Calculated properties

We ran DFT-r2SCAN on monoclinic platinum(IV) pyrophosphate (PtP₂O₇) (P2₁/c, #14) and found that its effective electron mass in the c direction is 0.52 mₑ and its electron effective mass me* along the b direction is 0.75 mₑ.
When monoclinic Li₆Tl₃In (P2₁/m, #11) is calculated with DFT-r2SCAN, the ratio of absorption cross-section to particle volume for a small sphere suspended in water at wavelengths of 400 to 700 nm is 9.8 μm²/μm³ and the ratio of absorption cross-section to particle volume for a small sphere suspended in water at wavelengths of 700 to 1350 nm is 2.6 μm²/μm³.
We ran DFT-r2SCAN on VCo9Al2 (P4/mmm) and found that its total magnetic moment per atom is 0.93 μB/atom.
We ran DFT-r2SCAN on tetragonal YIn₂ (I4₁/amd, #141) and found that its ratio of absorption cross-section to particle volume for a small sphere suspended in water at wavelengths of 400 to 700 nm is 15 μm²/μm³ and its ratio of absorption cross-section to particle volume for a small sphere suspended in water at wavelengths of 700 to 1350 nm is 4.4 μm²/μm³.
We ran DFT-r2SCAN on tetragonal FeCu₄Al₅ (P4/mmm, #123) and found that its density of states at the Fermi energy is 0.20 per eV per atom.
When tetragonal ScRuSb₂ (P4/nmm, #129) is calculated with DFT-r2SCAN, the real permittivity ε′ at 633 nm is -2.6 and the imaginary relative permittivity (2nk) at 633 nm is 19.
When monoclinic CsLiSrCl₄ (P2₁/m, #11) is calculated with r2SCAN+rVV10, the convex hull distance ΔE_hull is 28 meV atom⁻¹, the atomisation energy per atom is 3.89 eV per atom and the crystal density is 3.07 g/cc.
When monoclinic PaTe₃ (P2₁/m, #11) is calculated with r2SCAN+rVV10, the magnetic moment on the protactinium atom is 0.53 Bohr magnetons.
When rhombohedral Bi₆MnSe₁₀ (R3̄m, #166) is calculated with r2SCAN+rVV10, the shear modulus is 20.8 GPa, the Young modulus is 52.3 GPa, the Poisson ratio is 0.26, the crystal density is 7.34 g/cc, the hydrostatic bulk modulus is 32.9 GPa and the universal anisotropic index is 1.2.
We ran DFT-r2SCAN on tetragonal CaZn₃Al₄ (P4/mmm, #123) and found that its real permittivity ε′ at 633 nm is 14 and its imaginary relative permittivity (2nk) at 633 nm is 24.
When orthorhombic barium gallate (BaGa₂O₄) (Cmc2₁, #36) is calculated with r2SCAN shifted to the HSE06 gap, the direct absorption edge (α = 1 μm⁻¹) is 4.96 eV, the calculated E_onset − Eg is 0.03 eV, the direct absorption edge (α = 10 μm⁻¹) is 5.61 eV, the direct absorption coefficient at 589 nm is 0.00 per μm and the photovoltaic efficiency limit of a 0.5 μm film from direct optical transitions is 0.0 %.
We ran DFT-r2SCAN on rhombohedral BaRhCuZn (R3m, #160) and found that its unscreened free-carrier plasma energy ħω_p is 4.42 eV, its minimum Drude plasma frequency over polarization directions is 2.79 eV, its lowest bulk plasmon energy is 8.05 eV, its Q_LSP (−ε′/ε″) at 633 nm is 0.13, its αs (opaque sample) is 44 % and its light transmittance τv of a 10 nm layer is 32 %.
We ran DFT-r2SCAN on tetragonal Ba₅Mg₄Si₄ (I4/m, #87) (remark: elastically unstable) and found that its elastic constant C11 is 24.1 GPa, its elastic constant C12 is 53.2 GPa, its elastic constant C13 is 18.1 GPa, its elastic constant C33 is 73.5 GPa, its elastic constant C44 is 28.3 GPa and its elastic constant C66 is 28.7 GPa.
When cubic PdIn (P2₁3, #198) is calculated with DFT-r2SCAN, the mean atoms-in-molecules (AIM) basin volume for Pd is 18.9 Å^3 and the mean atoms-in-molecules (AIM) basin volume for In is 16.9 Å^3.
When tetragonal Zr₄Ru₅Sn (P4/mmm, #123) is calculated with DFT-r2SCAN, the density of states at the Fermi energy is 0.19 per eV per atom.
We ran DFT-r2SCAN on rhombohedral Mg₂PtCu₃ (R3̄m, #166) and found that its ratio of absorption cross-section to particle volume for a small sphere suspended in water at wavelengths of 400 to 700 nm is 22 μm²/μm³ and its ratio of absorption cross-section to particle volume for a small sphere suspended in water at wavelengths of 700 to 1350 nm is 3.1 μm²/μm³.
When La6MnTe2 (P-62m) is calculated with r2SCAN+rVV10, the partial DOS of La 5d states at EF per eV and La atom is 0.97, the partial DOS of La 4f states at EF per eV and La atom is 0.10, the partial DOS of Mn 3d states at EF per eV and Mn atom is 0.58, the partial DOS of Te 5s states at EF per eV and Te atom is 0.009 and the partial DOS of Te 5p states at EF per eV and Te atom is 0.060.
We ran DFT-r2SCAN on cubic Fr₂RbLuF₆ (Fm3̄m, #225) and found that its mean atoms-in-molecules (AIM) basin volume for Fr is 41.4 Å^3, its mean atoms-in-molecules (AIM) basin volume for Rb is 24.0 Å^3, its mean atoms-in-molecules (AIM) basin volume for Lu is 11.6 Å^3 and its mean atoms-in-molecules (AIM) basin volume for F is 17.5 Å^3.
When orthorhombic Fr₂CdS₂ (Ibam, #72) is calculated with r2SCAN + SOC, the spin splitting of the valence band is 0.00 meV, the coefficient α of the SOC-induced valence-band spin splitting is 0.00 eV Å, the CB spin splitting is 0.00 meV and the spin-splitting coefficient α for conduction electrons is 0.00 eV Å.
When monoclinic Tl₂PaTe₃ (C2/m, #12) is calculated with r2SCAN+rVV10, the me* (DOS) is 9.2 mₑ, the CB effective density of states at 300 K is 7e+20 cm⁻³, the energy distance to the next-lowest conduction band with the same spin orientation is 0.00 eV, the density-of-states mass md* for holes is 28 mₑ, the 300 K effective density of valence-band states NV is 3.8e+21 cm⁻³ and the energy offset ΔE to the next same-spin valence band is 0.43 eV.
When monoclinic Ni₂InSe₂S (Cc, #9) is calculated with DFT-r2SCAN, the partial DOS of Ni 3d states at EF per eV and Ni atom is 0.30, the partial DOS of In 5s states at EF per eV and In atom is 0.011, the partial DOS of In 5p states at EF per eV and In atom is 0.022, the partial DOS of Se 4p states at EF per eV and Se atom is 0.056 and the partial DOS of S 3p states at EF per eV and S atom is 0.039.
We ran DFT-HSE06 on monoclinic C₃H₆N₂O₄ (P2₁/c, #14) and found that its calculated band-gap energy is 5.54 eV.
When hexagonal MnCoGe (P6̄2m, #189) is calculated with DFT-r2SCAN, the shortest Co–Ge bond length is 2.34 Å and the shortest Mn–Ge bond length is 2.56 Å.
When monoclinic WRh₂Pd₄ (C2/m, #12) is calculated with DFT-r2SCAN, the heat of formation is -0.09 eV per atom.